Within rev-vdW-DF2, a two-dimensional crystal of LiSbO2 (space group P4mm, tetragonal) (1 layer thick) is found to have an orientationally averaged effective hole mass (harmonic average) of 0.727 m₀. Within LDA, InGaAl2O6 (space group P1, triclinic) is found to have an orientationally averaged effective hole mass (harmonic average) of 4.600 m₀. Within RPBE+D3, SrPbF4 (space group R-3m, rhombohedral) is found to have an orientationally averaged effective hole mass (harmonic average) of 4.703 m₀. Within GLLB-SC, a two-dimensional crystal of HfPtS2Se2 (space group Pm, monoclinic) (2-layer stack) is found to have an orientationally averaged effective hole mass (harmonic average) of 0.377 m₀. Within LDA (VWN), rhombohedral Bi2Te3 (space group R-3m) is found to have an orientationally averaged effective hole mass (harmonic average) of 0.143 m₀. Measurements on Bi2Te3 (R-3m) find a hole mass of 0.21 m_e (300 K). Within PBE+D3(BJ), Sb2Te3 (antimony tritelluride) (space group Pnma, orthorhombic) is found to have an orientationally averaged effective hole mass (harmonic average) of 1.128 m₀. When Sb2Te3 (R-3m) is measured, the hole mass is 0.34 m_e (300 K). AgCu3O2 (space group R-3m, rhombohedral) was studied in LDA, where its orientationally averaged effective hole mass (harmonic average) equals 0.548 m₀. In4ScAlAs6 (space group P3m1, trigonal) was studied in r²SCAN, where its orientationally averaged effective hole mass (harmonic average) equals 0.197 m₀.